- interstitial H in amorphous In-Zn oxide (In:Zn = 5:1), 174-atom sample no. 7, Fermi level at the conduction band minimum, against ½H2: HSE06 (relaxed in HSE06) (remark: a learned potential made the glass; not checked against measurements) formation energy of a hydroxyl with two nearby trapped electrons at the most stable site in charge state -1 0.55 eV
- unsupported (110) nanosheet comprising 12 cationic layers of t-Hf0.5Zr0.5O2 (P42/nmc), indexed with a = 3.6 Å, b = 3.6 Å, c = 5.2 Å, alternating Hf/Zr layers, no adsorbates: r2SCAN+rVV10 (remark: not checked against measurements; it may have no barrier to the lower form; only metastable) mean metal–ligand bond distance ⟨d⟩ in metal layer 1 numbered from the surface and averaged over the two faces 2.057 Å, mean metal–ligand bond distance ⟨d⟩ in metal layer 2 numbered from the surface and averaged over the two faces 2.119 Å, mean metal–ligand bond distance ⟨d⟩ in metal layer 3 numbered from the surface and averaged over the two faces 2.135 Å, mean metal–ligand bond distance ⟨d⟩ in metal layer 4 numbered from the surface and averaged over the two faces 2.145 Å, mean metal–ligand bond distance ⟨d⟩ in metal layer 5 numbered from the surface and averaged over the two faces 2.157 Å, mean metal–ligand bond distance ⟨d⟩ in metal layer 6 numbered from the surface and averaged over the two faces 2.146 Å
- surface reaction HBr(a) → Br(a) + H(a) over Al-terminated Al3Ta(110) precovered by Br at 7.2 per nm², lateral cell area: 1.4 nm²: harmonic transition-state theory on RPBE//rev-vdW-DF2 (remark: the surface itself rearranges; the layer has a lower arrangement that the search missed; may include a further rebuilding of the surface; the saddle is mainly another motion than the bond's breaking) log10 of the forward rate coefficient in s⁻¹ at 200 °C 2.3, log10 of the forward rate coefficient in s⁻¹ at 300 °C 4.0, log10 of the forward rate coefficient in s⁻¹ at 400 °C 5.1
- wurtzite gallium mononitride (P6_3mc), silicon in an interstitial position (Si_{i}), direction-averaged, q = +2, n_def = 1e20 cm⁻³, carrier-phonon scattering not included: r2SCAN + T-matrix and Boltzmann transport (remark: this method missed its lab check on dopants that give free carriers; the defect's scattering is probably a little low; its structure depends on the supercell's size) κ_lat at 300 K with defect-induced IFC changes alone (defect mass set to zero) 102 W/m-K
- IrSi (iridium monosilicide) (Pnma), MnP-type, b < a < c, (100)[010] shear, all other stress components relaxed: RPBE (remark: not checked against measurements) engineering shear strain γ at the ideal shear strength 17.5 %
- Cl transfer to the surface (SiH3Cl* → SiH3* + Cl*) on the Si-terminated (112) slab of tetragonal WSi2 with a preadsorbed F layer of 16.9 atoms nm⁻², lateral cell area: 1.24 nm²: optB88-vdW//rev-vdW-DF2 (remark: the same calculation in rev-vdW-DF2 missed its lab check on clean surfaces' barriers; the surface itself rearranges; the layer rearranges into a higher form than its reference, and a lower one may exist; the layer has a lower arrangement that the search missed; may include a further rebuilding of the surface) reverse reaction barrier with respect to separately adsorbed products 3.22 eV
- adsorbate-free Ta(110), band of the bend of CH bonded to two C and Ru (the 6th highest in wavenumber of 6 such; 3 modes per cell) at the reacting site after the step RuCp2 → Ru(C5H5)* + C5H5*, A_cell = 1.2 nm²: rev-vdW-DF2 (remark: such values missed their lab check in r2SCAN+rVV10; the product may have lower forms) intensity-weighted mean harmonic frequency 754 1/cm
- clean GaAs(110) surface after uptake of 3.0 Cl atoms/nm², A = 1.35 nm² per surface cell: r2SCAN+rVV10 (remark: a rebuilt layer, which a real surface needn't reach) average Bader charge on added Cl atoms coordinated to 1 Ga -0.60 e, mean Cl-Ga bond length for added chlorine bonded to 1 Ga 2.161 Å
- NaCl (common salt) (Fm-3m), under [111] uniaxial tensile stress: r2SCAN true stress σ at a tensile strain of 1% 0.35 GPa, true stress σ at a tensile strain of 2.5% 0.89 GPa, true stress σ at a tensile strain of 5% 1.85 GPa, true stress σ at a tensile strain of 7.5% 2.78 GPa, true stress σ at a tensile strain of 10% 3.77 GPa, true stress σ at a tensile strain of 12.5% 4.72 GPa
- amorphous In-Ga oxide (In:Ga = 1:1), Ga atom (bonded to 4 O; 2.66 Å from the defect) at interstitial H (charge -1; as H on metal; nearest metals In at 1.8 Å, In at 2.1 Å, Ga at 2.7 Å, In at 3.2 Å and Ga at 3.4 Å): r2SCAN (remark: such values missed their lab check; a learned potential made the glass; usually not the lowest form at this charge; includes a lasting rearrangement of the glass) quadrupole interaction constant C_Q of the ⁷¹Ga nucleus -10.0 MHz, asymmetry parameter of the nuclear quadrupole interaction 0.40
- bare Al(111) substrate, ordered monolayer of the thiol C18H38S (R-SH → RS* + ½ H2, R = octadecyl), 1-molecule cell, 3.63 molecules/nm²: BEEF-vdW on rev-vdW-DF2 geometries (remark: not checked against measurements; a thicker slab binds a little more weakly) average reaction energy per adsorbate (uncoated surface and gas as reference, negative = favourable) -2.35 eV
- polar orthorhombic (Pca21) ZrO2 with Nb on 6.25% of the cation sites and N on 3.12% of the anion sites, stress-free, one quasi-random Zr30Nb2O62N2 cell, uniform polarization reversal with oxygen crossing the cation planes, through Pbcm: r2SCAN (remark: not checked against measurements) ΔEsw (switching barrier) 138.6 meV per formula unit, reaction energy of polarization switching, E_final − E_initial, without dopant rearrangement 9.5 meV per formula unit, half the switched polarization along c 67.7 μC/cm2
- second intermediate of the SiF3–NHBH2 cluster (modelling SiBN) during hydrolytic cleavage of its Si–N bond in water, 3 further explicit waters, in pure water, associative path; at this point: adduct: B3LYP-D4/C-PCM d(Si–N) for the bond to the leaving group 2.086 Å, Si-O bond length (entering group) 1.632 Å, entering group–reaction centre–leaving group bond angle 86 degrees
- product complex of the gas-phase protolysis Mo((CH3)3CN)2(N(CH3)2)2 + HI → Mo((CH3)3CN)2(N(CH3)2)I + HN(CH3)2, spin-zero state: ωB97M-V//ωB97X-D3(BJ) (remark: not checked against measurements) enthalpy at 298 K with respect to the infinitely separated reactants -133.4 kJ mol⁻¹
- a-In–Ga–Zn–O with cation ratio In:Ga:Zn = 1:4:1, O atom (neighbours Ga at 1.91 Å (which has 5 O), Zn at 2.03 Å (5 O), Zn at 2.06 Å (4 O), In at 2.11 Å (6 O)), quenched structure 7, no defects, broadening of 1 eV, energy axis shifted so the ZnO peak matches experiment: r2SCAN with half a core hole (remark: such values missed their lab check; a learned potential made the glass) rising-edge energy at 0.25 Mb in the O K-edge absorption spectrum 532.19 eV, centre of gravity of the oxygen K-edge X-ray absorption spectrum over 528–548 eV 539.14 eV, O K-edge XANES peak energy (peak 1 of 3) 533.4 eV, O K-edge XAS peak position (peak 2 of 3) 537.6 eV, E_peak (O K-edge absorption, peak 3 of 3) 539.3 eV
- monoclinic hafnium dioxide, pair made of a tin dopant on a hafnium site and a tungsten dopant on a hafnium site (Sn_{Hf}–W_{Hf}), charge +1, spin 1/2, about C1 symmetry, nucleus: Hf with 7 O at 2.04 to 2.29 Å, 3.42 Å from the atom with the most spin: DD-PBE0 on HSE06 geometries (remark: hardly checked against measurements for such a metal; the isotropic part lacks core polarization) isotropic hyperfine coupling constant of ¹⁷⁷Hf 5.98 MHz, dipolar ¹⁷⁷Hf hyperfine coupling constant T (A∥ = a_iso + 2T) 0.59 MHz
- aqueous-phase H2F3⁻ attack cleaving the Si–O linkage of a Si(OH)3-OAs(OH)2 cluster representing arsenic-doped oxide, associative pathway, 3 additional explicit waters, etchant concentration 1 mol/L: LC-ωPBE-D3(BJ)/SMD//B3LYP-D4 (remark: this method missed its lab check) ΔG‡ at 25 °C (maximum rise in G from the reactants or any prior minimum) 55.8 kJ mol⁻¹, log10 of the pseudo-first-order Eyring rate constant per bond in s⁻¹ at 25 °C and 1 mol/L etchant 3.0
- SiH4 adsorbed on Si-terminated CoSi2(111) precovered with 3.4 acac per nm², 1.49 nm² cell, acac: acetylacetonate: rev-vdW-DF2 (remark: the surface itself rearranges; the layer rearranges into a lower form than its reference; the layer has a lower arrangement that the search missed) length of the Si–H bond in the adsorbed state 1.49 Å
- a-In–Ga–Zn–O with cation ratio In:Ga:Zn = 1:1:2, Zn atom (bonded to 4 O at 1.90 to 2.04 Å), melt-quench model no. 8, without defects: r2SCAN with semicore states (remark: such values missed their lab check; a learned potential made the glass) C_Q(⁶⁷Zn) -22.6 MHz
- (0001)-oriented LaF3 surface, ligand transfer F* + CCl4 → Cl* + CFCl3, which hands Cl to a top La atom (originally bonded to 9 F), A = 1.33 nm² per surface cell: RPBE//r2SCAN+rVV10 (remark: r2SCAN+rVV10 missed its lab check on barriers; a lower path may exist; other bonds change too) activation energy Ea, referenced to the adsorbed state 1.66 eV, ΔETS (relative to the separated reactants) 1.95 eV, backward barrier from the adsorbed product state 1.85 eV, overall energy barrier, desorption included (largest energy rise from any state to any later state) 1.95 eV
- bare Pt(111), reaction Et* + H* → C2H6 (ligand's removal by adsorbed hydrogen; following C2H6 → Et* + H*), 1.07 nm² cell: r2SCAN+rVV10 (remark: its electronic state is in doubt) transition-state interatomic distance of the H–C bond made in the reaction 1.47 Å, length of the shortest of 3 scissile H–Pt bonds in the TS geometry 2.17 Å, TS bond length r(H–Pt), longest of 3 bonds broken in the reaction 4.18 Å, d(C–Pt) at the TS (bond cleaved) 2.26 Å, lower limit of the transition-state imaginary frequency 918 1/cm
- Al substituting for Cu at the Σ5 (310)[001] symmetric tilt grain boundary in θ-CuAl2, 1.1 solute atoms per nm²: r2SCAN + Landauer transport (remark: this method missed its lab check on pure metals' clean boundaries; may include another fault beside the boundary; the solute hardly binds there; the solute's site lies off the boundary plane; may not be converged) ΔγGB (specific resistance change from the clean GB) 0.044 fΩ m², resistance–area product (RA) 0.546 fΩ m², mean electron reflectance 33.6 %, Landauer G/A 0.6152 ×10¹⁵ S/m²
- 2H-aluminium nitride, palladium dopant on an aluminum site (Pd_{Al}), direction-averaged, q = -3, n_def = 1e20 cm⁻³, carrier-phonon scattering not included: PBEsol (partly with r2SCAN force constants) + T-matrix and Boltzmann transport (remark: the same calculation in r2SCAN missed its lab check on dopants that give free carriers; the defect's scattering is probably a little low; from a small supercell, whose images affect the defect strongly; rough, as an atom is too loosely held to be harmonic) lattice thermal conductivity κL at 300 K for a boundary mean free path of 20 nm 23.4 W/m-K, lattice thermal conductivity κL at 300 K for a boundary mean free path of 100 nm 42.8 W/m-K, lattice thermal conductivity κL at 300 K for a boundary mean free path of 1000 nm 65.7 W/m-K
- B1 magnesium monoxide, pair made of a nitrogen dopant on an oxygen site and a magnesium-site vacancy (N_{O}–V_{Mg}), charge -1, spin 1, approx. C2v: PBEsol on HSE06 geometries total net spin on magnesium atoms 0.07 electrons, total net spin on nitrogen atoms 1.44 electrons, total net spin on oxygen atoms 0.49 electrons